Computed values

MS-PBEl gives the (100) surface of YScAs [P4/nmm] (10.2 Å film) a density of states within about 0.2 eV of the Fermi level of 0.996 states/eV per atom. HSEsol predicts that the orthorhombic MgCdSSe (100) surface [No. 31] (6.2 Å film) has a theoretical band gap of 3.2 eV. GGA-PBEsol gives the orthorhombic CoNiB (010) surface [No. 43] (4.6 Å film) a density of states within about 0.2 eV of the Fermi level of 0.917 states/eV per atom, a spin polarisation near the Fermi level of -45.97 % and a largest spin moment on one atom of 0.712 μB. r2SCAN+D3(BJ) predicts that a 2D form of stage-2 lithiated graphite (LiC₁₂) (1 layer) has a cleavage energy of 0.4 J/m².